amorphous In-Ga oxide (In:Ga = 1:1), O atom (neighbours Ga at 1.91 Å (which has 4 O), Ga at 1.97 Å (5 O), In at 2.11 Å (5 O)), defect-free, quenched sample 7, 1 eV broadening, energy scale calibrated to ZnO's measured peak by r2SCAN with a full core hole (remark: not checked against measurements; a learned potential made the glass) → oxygen K-edge photoabsorption cross section at peak 1 of 4 1.20 Mb, O K-edge XAS intensity at the top of peak 2 of 4 (as a cross section) 0.73 Mb, oxygen K-edge X-ray absorption cross section at peak 3 of 4 0.76 Mb, O K-edge NEXAFS peak height (absolute cross section, 4th of 4 peaks) 0.43 Mb